Computed values

[r²SCAN+U] MgFe2O4 (magnesium ferrite) (space group Fd-3m), (100) face (remark: may be polar): E_surf = 1.5 J/m2
[DFT-r2SCAN] TaNiIr (112) surface (space group Pnma), spin-paired calculation: E_surf = 2.8 J/m2
[r²SCAN+rVV10] wurtzite gallium(III) antimonide (11-20) surface (space group P63mc): E_surf = 0.6 J/m2
[DFT-PBEsol] Ti5Pt3 (11-20) surface (space group P63/mcm): E_surf = 2.2 J/m2
[DFT-r2SCAN] Zr4N3 (100) surface (space group I4/mmm): E_surf = 1.6 J/m2
[DFT-r2SCAN] WRh (001) surface (space group P4/mmm): E_surf = 3.2 J/m2
[DFT-r2SCAN] Hf3Al7Si2 (116) surface (space group I-4m2): E_surf = 1.5 J/m2
[r²SCAN+rVV10] Ba3MgTe2S3 (20-21) surface (space group P63/m) (remark: perhaps lowered by a distortion): E_surf = 0.5 J/m2